Computed values

NiCN2 (P-6m2), pressurized to 8 GPa by BEEF-vdW (remark: doubtful: the gap is so narrow that the bands may be crossed or inverted) -> theoretical VBM–CBM gap 0.1 eV
Pb4SSe2Te (R3m), at 1.5 GPa by TASK -> theoretical minimum direct energy gap 1.391 eV